DFT results

trigonal ordered ZnCl1.5Br0.5 (P3m1) was studied in r²SCAN+D3(BJ), where its calculated band gap equals 4.0 eV.
triclinic ordered ZnSn0.25Ge0.25Si0.5N2 (P1) (biaxially strained by -3% in the (001) plane, cell otherwise fixed) was studied in HSE06@PBE, where its calculated band gap equals 3.7 eV.
PbCdSeTe (P3m1) was studied in r2SCAN meta-GGA, where its calculated band gap equals 0.8 eV.
hexagonal Ba3SrTa2O9 (P63/mmc) ((10-10)-plane biaxial strain: -2.4%) was studied in optB88-vdW, where its calculated band gap equals 3.8 eV.
Within DFT-LDA, NbBiCl (R3m) is found to have a calculated band gap of 0.0 eV.
tetragonal ordered Ga0.5Al0.5Sb (P-4m2) was studied in GGA-PBE, where its calculated band gap equals 0.3 eV.
Within PBE+D3, BiAlPAs (P3m1) (on the lattice of InAlPAs) is found to have a calculated band gap of 0.0 eV.
Within HSE06 hybrid DFT, tetragonal SnWO5 (I4mm) is found to have a calculated band gap of 3.6 eV.
MnCo2NiAl4 (Pmmm) (P4/mmm order) was studied in WC, where its calculated band gap equals 0.0 eV.
orthorhombic YScInN3 (Imm2) ((001)-plane biaxial strain: -0.8%) was studied in SCAN, where its calculated band gap equals 1.6 eV.
Within r²SCANh, cubic ordered Al0.25In0.75As (P-43m) is found to have a calculated band gap of 1.0 eV.
cubic Cu2AgSn (Fm-3m) (biaxially strained by +2.25% in the (001) plane, cell otherwise fixed) was studied in GGA-PBEsol, where its calculated band gap equals 0.0 eV.
Within GGA-PBEsol, monoclinic In3As2Sb (Cm) is found to have a calculated band gap of 0.0 eV.
AlBN2 (Pmm2) (at 3 GPa) was studied in PBE0, where its calculated band gap equals 4.8 eV.
tetragonal SrSnO3 (strontium tin oxide) (P4/mbm) was studied in SCAN, where its calculated band gap equals 2.4 eV. Experimentally, SrSnO3 (perovskite, Pnma) has an optical gap of 4.06 eV.
Within HSE06@PBE, CdSnBr4 (P4/nmm) is found to have a calculated band gap of 0.8 eV.
Within GW (G0W0 from PBE), orthorhombic PbTiO3 (lead titanium oxide) (Amm2) is found to have a calculated band gap of 4.0 eV.
ZrSiO4 (I-4m2) was studied in HSE06 hybrid DFT, where its calculated band gap equals 5.0 eV. In the lab, ZrSiO4 (body-centred tetragonal, I41/amd) shows a band gap of 6.5 eV (approximate experimental value).
Within r2SCAN meta-GGA, tetragonal ordered W0.75Mo0.25O3 (I4mm) is found to have a calculated band gap of 0.7 eV.
triclinic ordered Ga0.75Al0.25Sb (P1) (ordered, space group Cm, 42% unlike pairs) was studied in GGA-PBEsol, where its calculated band gap equals 0.2 eV.
Within r²SCANh+SOC, trigonal ordered In0.5Al0.5N (P3m1) is found to have a calculated band gap of 1.9 eV. Experimentally, In0.5Al0.5N (alloy, wurtzite, P63mc) has an optical gap of 2.56 eV (film, sputtered on sapphire, degenerate n-type 10^20-10^21 cm-3, Burstein-Moss shifted).
rhombohedral Al2CS (R3m) ((0001)-plane biaxial strain: -3%) was studied in HSE06@PBE, where its calculated band gap equals 1.6 eV.
TiOF (R-3m) (-0.5% biaxial strain in the (0001) plane) was studied in SCAN, where its calculated band gap equals 0.0 eV.
tetragonal NiSb2O4 (P42/mbc) was studied in GGA-PBE (remark: not the ground state), where its calculated band gap equals 0.6 eV.